Calculated properties

Ti6Al7 (R-3m), Zn substituting for Al (6-fold site), 1 in 28 by HSE06 -> density of states within about 0.4 eV of the Fermi level 0.399 states/eV per atom
Ag2Te3Mo3O16 (C2, no. 5), point defect V_O (q = 0) (site 3 of 8), 24-atom host supercell by PBEsol -> net spin moment of the cell 2 μB
Ag2Al2TeSe3 (Fmm2, no. 42) by r2SCAN -> bulk modulus 55 GPa
CaNi3Al2 (P6/mmm, no. 191) by r2SCAN -> density of states within about 0.4 eV of the Fermi level 0.418 states/eV per atom
Hf2SSe3 (P21/m), sheet, 2 layers by TASK -> hole mass (harmonic mean over directions) 0.242 m_e
Nb8W (I4/mmm, no. 139) by PET-OMAD-S (machine-learned potential) -> volume 17.3 Å³/atom
SnGe2 (Imma), (001) surface, 12.0 Å film, hydrogen-capped by HSE06 -> ionization energy 4.51 eV
Ba4ZrTaRu2O12 (R-3m, no. 166) by HSE06 -> largest spin moment on one atom 1.164 μB